DFT results

| Formula | Symmetry | System | Theory | Remark | Surface energy [J/m²] |
|---|---|---|---|---|---|
| Ga8Pd3Tb3(121) | Imm2 | - | r²SCAN | - | 1.21 |
| Li3Al5Te8 | P1 | (110) surface | r²SCAN+rVV10 | may be polar | 0.49 |
| CuSi2N3(101) | Cc | - | r²SCAN | - | 2.08 |
| LaKTeSe(11-20) | R3m | - | r²SCAN+rVV10 | - | 0.68 |
| Pd5Tl3 | Cmcm | (100) surface | r²SCAN | - | 0.88 |
| Be2SiO4 | R-3 | (11-20) surface | r²SCAN | - | 1.79 |
| Pt2YBa(001) | Pmmn | - | r²SCAN | - | 0.23 |
| Nd5NSe4 | C2/m | (131) surface | GGA-PBEsol | - | 0.79 |
| Pt2IrW(001) | I-4m2 | - | r²SCAN | - | 2.26 |
| Al3CoO6(11-20) | R3 | no spin | r²SCAN | may be polar | 2.35 |
| Os3ReTaZrSc2(111) | Pmm2 | - | r²SCAN | - | 2.75 |
| Ga2In12MnMgLiAs16(111) | Fmm2 | - | r²SCAN+rVV10 | - | 0.72 |
| ThSi | Cmcm | (010) surface | r²SCAN+rVV10 | - | 1.56 |
| MnP-type nickel monosilicide(111) | - | no spin | r²SCAN | - | 1.81 |
| B5CN4 | Pmma | (012) surface | r²SCAN | - | 3.05 |
| AuBaSi(20-23) | P6_3/mmc | - | r²SCAN | - | 0.72 |